At the r²SCAN+rVV10 level, the reaction C=C + HCl → C(Cl)-CH of one molecule with one C=C bond in a-C:H (36 at.% H, C₉₆H₅₄) (at one 1.34 Å bond picked for a low transition state, with the attacked C bonded to 3 C, and the double bond's other C to 1 H and 2 C at angles of 119° and 126° to the bond, with the molecule beside it, before it reacts) (remark: the glass is a bond-switching model) shows a distance from the attacked C to the double bond's other C of 1.35 Å, a distance from the attacked C to the molecule's Cl of 3.22 Å, a distance from the molecule's Cl to the transferred H of 1.33 Å and a distance from the double bond's other C to the transferred H of 1.85 Å.